Cs2 F3 H3 Pt1 (110) surface in Fmm2, 12.4 Å thick layer / r²SCAN / ionization potential 5.7 eV
Al6As3SbP2 in Cm, (010) surface, 12.1 Å film / PBEsol / ionization potential 5.1 eV